r2SCAN+rVV10 run on (001)-cut slab of θ-Al2O3 (C2/m) with 6 cationic layers and vacuum on both sides, indexed on a 11.8 × 2.9 × 5.6 Å cell, 2×1 cell, with 1 × (O replaced by 2 F) on each face per 34 Å² cell (remark: not checked against measurements) finished: cation layer 1–2 spacing (surface layer = 1, avg. of both sides) = 2.617 angstrom, cation layer 2–3 spacing (surface layer = 1, avg. of both sides) = 2.841 angstrom, cation layer 3–4 spacing (surface layer = 1, avg. of both sides) = 2.607 angstrom